Simulation summary

[rVV10] HfSi7C8 (space group #6): calculated widest DOS gap near the Fermi level EF = 1.882 eV, calculated energy of the lowest unoccupied state relative to the highest occupied state = 1.882 eV
[GGA-PBE] alumotantite (AlTaO4), (010) surface plane, 16.9 Å film (remark: doubtful: it includes the strain energy of another functional's geometry): specific surface energy = 1.3 J/m2